DFT results

* RuO$_{4}$ adsorbed on α-cristobalite SiO$_{2}$(101) with 4.9 Si-CH$_{3}$ per nm², associative (non-dissociative) adsorption at 0.61 nm⁻²: rev-vdW-DF2//r2SCAN+rVV10 (remark: not checked against measurements; at best metastable, as a reacted form is lower in r2SCAN+rVV10) ΔE$_{ads}$ (negative means binding) -0.25 eV
* HNEtMe adsorbed on amorphous HfO2 with 6.7 OH per nm², associative (non-dissociative) adsorption at 0.84 nm⁻²: rev-vdW-DF2//r2SCAN+rVV10 (remark: not checked against measurements; one small patch, and a learned potential made the glass) ΔE$_{ads}$ (negative means binding) -1.19 eV
* SiMe3(NHSiMe3) adsorbed on amorphous Al2O3 with 7.2 OH per nm², associative (non-dissociative) adsorption at 0.45 nm⁻²: rev-vdW-DF2//r2SCAN+rVV10 (remark: not checked against measurements; one small patch, and a learned potential made the glass; the surface is metastable, as it has a lower form) ΔE$_{ads}$ (negative means binding) -0.94 eV
* CH4 adsorbed on Si(100)-(2×1), with one H on each dimer atom, coverage 0.85 per nm², intact: HSE06-D3//r2SCAN+rVV10 (remark: not checked against measurements) ΔE$_{ads}$ (negative means binding) -0.16 eV
* Ru(EtCp)(dmpd) adsorbed on Ru(0001) precovered with 3.8 NH per nm², 1.59 nm² cell, dmpd: 2,4-dimethylpentadienyl: r2SCAN+rVV10//rev-vdW-DF2 (remark: the same calculation in rev-vdW-DF2 missed its lab check on clean surfaces) binding energy to the surface (negative if bound) -1.23 eV, weakening of adsorption relative to the clean surface (positive if weaker) 0.71 eV